Calculated properties

Compound & Symmetry & Functional & 400–700 nm absorption cross section per volume of a sphere in water in the small-particle limit [μm²/μm³] & 700–1350 nm absorption cross section per volume of a sphere in water in the small-particle limit [μm²/μm³] \\
\hline
SnPtPd & P6₃/mmc, hexagonal & DFT (r2SCAN) & 21 & 5.7 \\